At the r2SCAN level, B4 Nb3 (space group Immm) (remark: not checked against measurements) shows a squared Drude plasma frequency (ħω_p)² along a of 39.9 eV², a ħ²ω_p² (Drude, E ∥ b) of 32.5 eV² and a square of the intraband plasma energy along the c axis of 29.5 eV².